Computed values

We ran r2SCAN meta-GGA on a substitutional Ru impurity at the Ag site (Ru_Ag) in 3R-silver indium oxide (1 in 7) (remark: doubtful: differences from other cells or methods may come from unequal k-meshes, smearings or other settings) and found that its largest spin moment on one atom is 1.884 μB.